{"compound": "alpha-quartz SiO₂", "system": "Oᵢ–Oᵢ center, charge 0, spin 1, about C1 symmetry, nucleus: O with 1 O at 1.20 Å, part of the defect and with the most spin", "method": "r²SCAN on HSE06 geometries", "remark": "in a test radical the isotropic part was over 25% off the all-electron value", "isotropic ¹⁷O hyperfine coupling a [MHz]": -52.3, "axial ¹⁷O hyperfine coupling b (A∥ = a + 2b) [MHz]": 46.8}
{"compound": "monoclinic HfO₂", "system": "Ni_{Hf}, charge -2, spin 1, about C1 symmetry, nucleus: O with 2 Hf at 2.00 to 2.06 Å and 1 Ni at 2.09 Å, 2.09 Å from the atom with the most spin", "method": "PBEsol on HSE06 geometries", "isotropic ¹⁷O hyperfine coupling a [MHz]": -23.2, "axial ¹⁷O hyperfine coupling b (A∥ = a + 2b) [MHz]": -5.35, "quadrupole coupling eQVzz/h of ¹⁷O [MHz]": -2.20, "net spin on the atom (in its Voronoi cell) [electrons]": 0.061}
{"compound": "ordered Hf₀.₅Zr₀.₅O₂", "space_group": "Pc, no. 7", "system": "Cu_{Hf}, polar orthorhombic phase, Hf and Zr in alternate (001) planes, charge 0, spin 3/2, about C1 symmetry, nucleus: O with 1 Cu at 1.96 Å and 2 Zr at 2.03 to 2.15 Å, 1.96 Å from the atom with the most spin", "method": "r²SCAN on HSE06 geometries", "remark": "a lower, rearranged state exists; in a test radical the isotropic part was over 25% off the all-electron value", "isotropic ¹⁷O hyperfine coupling a [MHz]": -21.0, "axial ¹⁷O hyperfine coupling b (A∥ = a + 2b) [MHz]": -11.3}
{"compound": "InGaZnO₄", "space_group": "P2/m, no. 10", "system": "Hg_{Ga}, Ga and Zn ordered in rows, charge 0, spin 1/2, about Cs symmetry, nucleus: O with 1 Hg at 2.09 Å and 3 In at 2.19 to 2.22 Å, 4.27 Å from the atom with the most spin", "method": "DFT-HSE06", "isotropic ¹⁷O hyperfine coupling a [MHz]": -32.1, "axial ¹⁷O hyperfine coupling b (A∥ = a + 2b) [MHz]": -25.7, "quadrupole coupling eQVzz/h of ¹⁷O [MHz]": -5.40, "field-gradient asymmetry η": 0.03, "net spin on the atom (in its Voronoi cell) [electrons]": 0.150, "net s spin on the atom (in its PAW sphere) [electrons]": 0.005}
{"compound": "bixbyite In₂O₃", "system": "V_{In}, charge -2, spin 1/2, on the In site with 6 O at a mean 2.19 Å, about C1 symmetry, nucleus: O with 3 In at 2.20 to 2.28 Å, with the most spin", "method": "DFT-HSE06", "remark": "this charge is never the stable one", "isotropic ¹⁷O hyperfine coupling a [MHz]": -50.2, "axial ¹⁷O hyperfine coupling b (A∥ = a + 2b) [MHz]": -125, "quadrupole coupling eQVzz/h of ¹⁷O [MHz]": -14.0, "field-gradient asymmetry η": 0.12, "net spin on the atom (in its Voronoi cell) [electrons]": 0.858, "net s spin on the atom (in its PAW sphere) [electrons]": 0.013}
{"compound": "rutile (TiO₂)", "system": "V_{Ti}, charge 0, spin 1, about C1 symmetry, nucleus: O with 2 Ti at 1.80 Å, 2.49 Å from the atom with the most spin", "method": "PBEsol on HSE06 geometries", "remark": "the state is in doubt", "isotropic ¹⁷O hyperfine coupling a [MHz]": -1.05, "axial ¹⁷O hyperfine coupling b (A∥ = a + 2b) [MHz]": -1.60, "quadrupole coupling eQVzz/h of ¹⁷O [MHz]": -0.80, "net spin on the atom (in its Voronoi cell) [electrons]": 0.019}
{"compound": "rutile SnO₂", "system": "Al_{Sn}, charge 0, spin 1/2, about C2v symmetry, nucleus: O with 1 Al at 2.12 Å and 2 Sn at 2.21 Å, with the most spin", "method": "PBEsol on HSE06 geometries", "isotropic ¹⁷O hyperfine coupling a [MHz]": -17.0, "axial ¹⁷O hyperfine coupling b (A∥ = a + 2b) [MHz]": -66.3, "quadrupole coupling eQVzz/h of ¹⁷O [MHz]": -3.01, "net spin on the atom (in its Voronoi cell) [electrons]": 0.464}
{"compound": "alpha-Al₂O₃", "space_group": "R-3c, no. 167", "system": "Cuᵢ, charge 0, spin 1/2, about C1 symmetry, nucleus: O with 4 Al at 1.89 to 2.03 Å and 1 Cu at 2.33 Å, 3.7 Å from the atom with the most spin", "method": "PBEsol on HSE06 geometries", "remark": "this charge is never the stable one", "isotropic ¹⁷O hyperfine coupling a [MHz]": -38.6, "axial ¹⁷O hyperfine coupling b (A∥ = a + 2b) [MHz]": -1.82, "quadrupole coupling eQVzz/h of ¹⁷O [MHz]": 1.88, "net spin on the atom (in its Voronoi cell) [electrons]": 0.018}